Computed values

We ran r2SCAN+rVV10 on a lone Sn ad-atom on Ta(100) (remark: this method missed its lab check on barriers) and found that its lowest-barrier direction's hop activation energy is 1.751 eV and its adatom–substrate atom exchange barrier is 2.257 eV.

We ran DFT-PBEsol on isolated Ru_ad on H:Si(100)-(2×1) (one Si–H bond per dimer atom) (remark: the same calculation in r2SCAN+rVV10 missed its lab check on barriers; the search for paths was incomplete; a lower route may have been missed; the adatom is metastable, as it's lower once it enters or rearranges the surface; it may sink or react before it hops; it lies within the top layers, so is no ordinary adatom; assumes that the spin changes freely along the path; functionals disagree on its spin) and found that its lowest-barrier direction's hop activation energy is 1.497 eV.

When an isolated Ir adatom on Ir(111) carrying one C atom per four surface atoms is calculated with DFT-PBEsol (remark: not checked against measurements; the added element's arrangement is assumed), the lowest-barrier direction's hop activation energy is 1.863 eV.

When a lone Zn ad-atom on Rh(100) is calculated with r2SCAN+rVV10 (remark: this method missed its lab check on barriers; the program warned about an electronic state), the lowest-barrier direction's hop activation energy is 0.661 eV.

We ran DFT-PBEsol on a single Ge adatom on Zr(0001) (remark: the same calculation in r2SCAN+rVV10 missed its lab check on barriers) and found that its lowest-barrier direction's hop activation energy is 0.131 eV.

We ran DFT-PBEsol on a single Mn adatom on graphene with its in-plane lattice constant expanded by 1.5% in both directions (remark: the same calculation in r2SCAN+rVV10 missed its lab check on barriers; a closer site of lower spin may have been missed) and found that its lowest-barrier direction's hop activation energy is 0.122 eV.

We ran DFT-PBEsol on one Co atom adsorbed on two Ru monolayers grown pseudomorphically on Pt(111) (remark: not checked against measurements; the added element's arrangement is assumed) and found that its lowest-barrier direction's hop activation energy is 0.379 eV.

When a single Cr adatom on monolayer 1T-SnS2 is calculated with r2SCAN+rVV10 (remark: this method missed its lab check on barriers; may depend on the cell and k-mesh), the lowest-barrier direction's hop activation energy is 1.249 eV.